GGA-PBEsol run on Pd2GeSi (Pmc21) finished: volume = 15.2 Å³ per atom
r2SCAN+D3(BJ) run on TiZrHf₂S₂Se₆ (#8) finished: lattice constant a = 25.18 Å, lattice constant b = 3.677 Å, lattice constant c = 6.364 Å, density = 6.021 g/cm³, mean distance to the nearest neighbour = 2.582 Å, β of the conventional cell = 104.6 °